Calculated properties

compound	space group	case	method	remark	result
YFrPo2	P63/mmc, No. 194	neutral interstitial hydrogen atom (H_i), relative to the pure elements, supercell of 32 atoms	HSE06	doubtful: it includes the strain energy of another functional's geometry	formation enthalpy 1.65 eV
Nb4MnFe3	Im-3m	-	BLYP	doubtful: it includes the strain energy of another functional's geometry	energy of mixing ΔE_mix (reference states: NbMn and NbFe, both in space group Pm-3m) 6.317 meV per atom
AlK2H5	P4/mmm, No. 123	lead substituting for aluminum (Pb_Al), on 1 of 4 sublattice sites	LDA	doubtful: the moment doesn't fit the electron count, so bands are partly filled on this k-mesh	total magnetization of the cell 0.548 μB; maximum site-projected spin moment 0.078 μB
HfY2N3	P-3m1, No. 164	tin substituting for hafnium (Sn_Hf), on 1 of 4 sublattice sites	r2SCAN	-	a-axis length 3.379 Å; c-axis lattice parameter 8.273 Å; average distance from the dopant site to its 6 nearest neighbors 2.368 Å; change in average atomic volume 1.597 %
PrAsO4	I41/a	-	TASK	-	maximum site-projected spin moment 1.840 μB
Ni3C	R-3c, No. 167	aluminum substituting for nickel (Al_Ni), with 4.17% aluminum	r2SCAN	-	DOS within ~0.4 eV of EF 0.527 states/eV per atom
SnAg2GeTe4	Fmm2, No. 42	neutral interstitial hydrogen atom (H_i), 32 atoms/cell	PBEsol	-	DOS within ~0.4 eV of EF 0.262 states/eV per atom
Ta2V2C3	C2/m	-	HSE06	-	theoretical band gap 0.00 eV